{"compound": "quartz (SiO2)", "space_group": "P3221, #154", "system": "carbon on the silicon site neighboring nitrogen on the oxygen site, charge state -1", "method": "r2SCAN", "remark": "such values missed their lab check", "initial-state O 1s BE shift vs. pristine bulk (one atom, 3.4 Å from defect center) [eV]": -1.15, "initial-state O 1s BE shift vs. pristine bulk (one atom, 3.5 Å from defect center) [eV]": -0.87, "initial-state O 1s BE shift vs. pristine bulk (one atom, 3.6 Å from defect center) [eV]": -0.76, "initial-state O 1s BE shift vs. pristine bulk (one atom, 3.8 Å from defect center) [eV]": -0.75}
{"compound": "wurtzite ZnO", "space_group": "P63mc", "system": "Al on Zn's site next to Li on Zn's site, charge 0", "method": "r2SCAN", "remark": "such values missed their lab check", "initial-state O 1s BE shift vs. pristine bulk (one atom, 1.1 Å from defect center) [eV]": -0.26, "initial-state O 1s BE shift vs. pristine bulk (one atom, 2.1 Å from defect center) [eV]": -0.69, "initial-state O 1s BE shift vs. the perfect crystal (avg. of 2 atoms, 2.4 Å from defect center) [eV]": 0.34, "initial-state O 1s BE shift vs. the perfect crystal (avg. of 2 atoms, 3.1 Å from defect center) [eV]": -0.74, "initial-state O 1s BE shift vs. pristine bulk (one atom, 3.3 Å from defect center) [eV]": 0.36}
{"compound": "InGaZnO4", "space_group": "P2/m, #10", "system": "tungsten on the indium site neighboring the oxygen self-interstitial, row-ordered Ga/Zn, charge state +1, at the In site coordinated by 6 O (2.17–2.23 Å)", "method": "r2SCAN", "remark": "such values missed their lab check", "oxygen 1s initial-state chemical shift in binding energy, referenced to the perfect lattice, for the atom with the 2nd highest value among 3 distinct kinds lying 3.6 Å from the centre of the defect [eV]": 0.45, "O 1s binding energy shift from the defect-free crystal in the initial-state approximation, for one atom 3.6 Å from the defect centre (highest value of 3 site types at this distance) [eV]": 0.51, "initial-state O 1s BE shift vs. pristine bulk (one atom, 5.4 Å from defect center) [eV]": 0.47}
{"compound": "monoclinic ZrO2", "system": "carbon on the oxygen site neighboring chlorine on the oxygen site, net charge -1, at one O lattice position having 4 Zr atoms 2.15 to 2.27 Å away and another having 3 Zr atoms 2.05 to 2.16 Å away", "method": "r2SCAN", "remark": "such values missed their lab check", "initial-state O 1s BE shift vs. pristine bulk (one atom, 2.7 Å from defect center) [eV]": -0.32, "initial-state O 1s BE shift vs. pristine bulk (one atom, 2.8 Å from defect center) [eV]": -0.19, "initial-state O 1s BE shift vs. pristine bulk (one atom, 3.0 Å from defect center) [eV]": -0.22, "O 1s binding energy shift from the defect-free crystal in the initial-state approximation, for one atom 3.1 Å from the defect centre (lower value of 2 site types at this distance) [eV]": -0.38, "O 1s BE(defective) − BE(pristine), initial state only, single atom, higher-valued of 2 kinds of site at 3.1 Å from the defect centre [eV]": -0.18, "initial-state O 1s BE shift vs. pristine bulk (one atom, 3.2 Å from defect center) [eV]": -0.15}
{"compound": "HfZrO4", "space_group": "Pc, #7", "system": "nitrogen on the oxygen site neighboring a missing oxygen atom, polar orthorhombic, plane-by-plane Hf/Zr (001) stacking, charge q = +1, at the O position with 2 bonds to Hf (d = 2.04–2.13 Å) and 1 to Zr (d = 2.17 Å) and that with 2 bonds to Hf (d = 2.13–2.25 Å) and 2 to Zr (d = 2.13–2.26 Å)", "method": "r2SCAN", "remark": "such values missed their lab check", "initial-state O 1s BE shift vs. pristine bulk (one atom, 3.3 Å from defect center) [eV]": 0.17, "initial-state O 1s BE shift vs. pristine bulk (one atom, 3.6 Å from defect center) [eV]": 0.32, "initial-state O 1s BE shift vs. pristine bulk (one atom, 3.7 Å from defect center) [eV]": 0.15, "initial-state O 1s BE shift vs. pristine bulk (one atom, 3.9 Å from defect center) [eV]": 0.29, "initial-state O 1s BE shift vs. pristine bulk (one atom, 5.3 Å from defect center) [eV]": 0.53}
{"compound": "monoclinic HfO2", "system": "tellurium on the oxygen site, q = 0, 3-fold coordinated O site, host O–Hf bond lengths 2.04–2.14 Å", "method": "r2SCAN", "remark": "such values missed their lab check", "initial-state O 1s BE shift vs. pristine bulk (one atom, 4.5 Å from defect center) [eV]": 0.23}
{"compound": "alpha-Al2O3", "space_group": "R-3c", "system": "C on O's site next to N on O's site, charge -1", "method": "r2SCAN", "remark": "such values missed their lab check", "initial-state O 1s BE shift vs. pristine bulk (one atom, 2.4 Å from defect center) [eV]": -1.30, "initial-state O 1s BE shift vs. pristine bulk (one atom, 2.5 Å from defect center) [eV]": -0.71, "initial-state O 1s BE shift vs. the perfect crystal (avg. of 2 atoms, 2.6 Å from defect center) [eV]": -0.74, "initial-state O 1s BE shift vs. pristine bulk (one atom, 3.0 Å from defect center) [eV]": -0.55, "O 1s binding energy shift from the defect-free crystal in the initial-state approximation, for one atom 3.5 Å from the defect centre (lower value of 2 site types at this distance) [eV]": -0.33, "O 1s BE(defective) − BE(pristine), initial state only, single atom, higher-valued of 2 kinds of site at 3.5 Å from the defect centre [eV]": -0.23}
{"compound": "bixbyite In2O3", "space_group": "Ia-3, #206", "system": "germanium on the indium site neighboring fluorine in an interstitial position, charge q = 0, host site In (CN 6, d(In–O) = 2.18 Å)", "method": "r2SCAN", "remark": "such values missed their lab check", "initial-state O 1s BE shift vs. pristine bulk (one atom, 3.3 Å from defect center) [eV]": 0.25, "initial-state O 1s BE shift vs. pristine bulk (one atom, 3.7 Å from defect center) [eV]": -0.54, "initial-state O 1s BE shift vs. pristine bulk (one atom, 3.9 Å from defect center) [eV]": 0.37, "initial-state O 1s BE shift vs. pristine bulk (one atom, 4.0 Å from defect center) [eV]": -0.62}